Calculated properties

When HfTiLi (P4/nmm) is calculated with optB88-vdW, the density of states within about 0.2 eV of the Fermi energy is 1.039 states/eV per atom.